First-principles data

compound	symmetry	case	functional	computed minimum direct band gap [eV]
orthorhombic ordered Hf0.75Zr0.25O2	Immm, #71	(010) slab, film thickness 10.3 Å	HSE06@PBE	4.621
SnGeO4	Cmmm	(010) surface, 13.3 Å film	HSE	2.327